With PET-OMat-S (machine-learned potential), we obtain for a neutral Hf-on-Ti antisite (next to 6 N) in Hf2Ti2CN3 (R3m) (32-atom cell, from the pure elements) a defect formation energy of -0.17 eV.
With LDA, we obtain for Sb_As in Sc₂PAs (P4/mmm) (1 of 8 replaced) a density of states within about 0.4 eV of the Fermi level of 0.159 states/eV per atom.
Calculations on Pb_Sb in CaCsSbCl₆ (P312) (with 16.7% lead) with r²SCAN yield a lattice constant a of 7.095 Å, a lattice constant c of 7.643 Å, a mean distance from the doped site to its 6 nearest neighbours of 2.902 Å and a change in volume per atom of 0.244 %.
With r2SCAN+rVV10, we obtain for FeTi₃N (Cmcm) an energy of formation of -0.92 eV/atom.
With LDA (VWN), we obtain for CdI2-type silicon(IV) sulfide (P3̄m1) a computed widest gap near the Fermi level of 1.226 eV and a computed gap between filled and empty levels of 1.226 eV.
Calculations on a neutral He interstitial in SbSI (C2/m) (36-atom cell, from the pure elements) with vdW-DF2 (remark: doubtful: it includes the strain energy of another functional's geometry) yield a defect formation energy of 0.44 eV.
Calculations on the (100) surface of TiRb₂Cl₄Br₂ (I4/mmm) (film thickness 14.3 Å) with r2SCAN+D3(BJ)-ATM yield a surface energy of 0.18 J/m2.
Calculations on the (010) surface of MnSbS₂Cl (Pnma) (film thickness 3.8 Å) with r²SCAN (remark: not the ground state) yield a net moment of 1.00 μB/atom.
Calculations on an ultrathin sheet of silicon monotelluride (Cmc2₁) (3 layers thick) with HISS+SOC yield a computed smallest direct gap of 1.365 eV.
Calculations on the (010) surface of GaCu₂Ca₂ (C2/c) (film thickness 11.1 Å) with r2SCAN+D3(BJ) yield a work function of 3.13 eV.
Calculations on the (100) surface of Ag5Cu4 (Fmm2) (7.8 Å film) with HSE12 (remark: doubtful) yield a density of states within about 0.2 eV of the Fermi level of 0.251 states/eV per atom.
With r²SCAN, we obtain for La_Y in Mn₂YPN (Cmcm) (1 of 6 replaced) (remark: doubtful: it relaxed to a cell whose proportions differ from the given one's by over 8%) a substitution energy of 0.44 eV.
With r²SCAN, we obtain for Ga₂SiTe (I4̄2d) a lattice constant a of 5.908 Å and a lattice constant c of 11.83 Å.
Calculations on Bi_W in sanmartinite (zinc tungsten oxide) (1 of 8 replaced) with r²SCAN (remark: doubtful: two programs disagree under PBEsol) yield a substitution energy of 8.17 eV.
With r2SCAN+rVV10, we obtain for a neutral Al-on-Ga antisite in Fe6Ga2Al (C2/m) (27-atom cell) a density of states within about 0.4 eV of the Fermi level of 0.395 states/eV per atom, a spin polarisation near the Fermi level of -31.55 %, a net spin moment of the cell of 45.42 μB and a largest spin moment on one atom of 2.727 μB.
Calculations on Ga4AlBAs4Sb2 (Cm) with r²SCAN yield a computed band gap of 0.74 eV.
With MACE-MPA-0 (machine-learned potential), we obtain for AlIn₄P₄Sb (Cm) a shear modulus (Hill average) of 24.75 GPa, a Young's modulus (Hill average) of 65.78 GPa, an elastic constant C11 of 103.6 GPa, an elastic constant C12 of 49.00 GPa, an elastic constant C13 of 39.95 GPa and an elastic constant C33 of 111.0 GPa.
With AK13, we obtain for Ge_Ga (site 2 of 2) in Ga₂In₅P₇ (R3m) (1 of 6 replaced) (remark: doubtful: the moment doesn't fit the electron count, so bands are partly filled on this k-mesh) a net spin moment of the cell of 0.879 μB and a largest spin moment on one atom of 0.135 μB.
Calculations on Co_Cr in Al₃CrZn₂O₈ (R3̄m) (1 of 4 replaced) with r²SCAN (remark: doubtful: the run may have ended in a false, metastable or unconverged electronic or spin state) yield a net spin moment of the cell of 13 μB and a largest spin moment on one atom of 3.060 μB.
Calculations on In_Sn (site 1 of 2) in Sn₃ZrSe₈ (P1̄) (1 of 6 replaced) with LDA yield a computed gap between filled and empty levels of 0.000 eV.
Calculations on a neutral La vacancy in LaCoC (P42/mmc) (24-atom cell) with HSE06 (remark: doubtful) yield a density of states within about 0.4 eV of the Fermi level of 0.376 states/eV per atom.
With EV93, we obtain for the (010) surface of Sc2GaAlN4 (C2/m) (6.1 Å film) an electron affinity of 2.03 eV.
Calculations on the (010) surface of BiSnSe₃ (P2₁/m) (film thickness 8.1 Å) with HSE06 yield an electron affinity of 3.88 eV.
Calculations on 9R-barium metagermanate with SevenNet-0 (machine-learned potential) yield a shear modulus (Hill average) of 54.83 GPa, a Young's modulus (Hill average) of 139.7 GPa, an elastic constant C11 of 182.3 GPa, an elastic constant C12 of 69.96 GPa, an elastic constant C13 of 41.98 GPa and an elastic constant C33 of 258.7 GPa.
Calculations on an ultrathin sheet of Zr₃Hf₂S₇Se₃ (Cm) (1 monolayer) with rev-vdW-DF2 (remark: doubtful: it includes the strain energy of another functional's geometry) yield an energy of formation of -1.57 eV/atom.
Calculations on the (110) surface of CdHg2Se2Te (Cmc21) (13.2 Å film) with PBEsol yield a computed smallest direct gap of 0.625 eV.
Calculations on CoAuF₆ (P1̄) with rVV10 yield a shear modulus (Hill average) of 14.39 GPa, a Young's modulus (Hill average) of 37.17 GPa, a largest spin moment on one atom of 2.870 μB and a Poisson's ratio (Hill average) of 0.291.
With PBEsol, we obtain for the (110) surface of CaHe2ZrF6 (Fm-3m) (6.0 Å film) an electron affinity of 2.26 eV.
Calculations on Sn₄Rh (P4/nbm) with PBEsol yield an energy of formation of -0.31 eV/atom.
With r2SCAN+SOC, we obtain for the (010) surface of CuY₂Te (Cmcm) (film thickness 11.2 Å) a computed band gap of 0.00 eV.
With HSE06, we obtain for AlCo₆Fe₅ (Immm) a computed band gap of 0.00 eV.
Calculations on S substituting for P in Mg2Si2PAs3 (C2) (1 in 4) with SevenNet-0 (machine-learned potential) yield a substitution energy of -0.92 eV.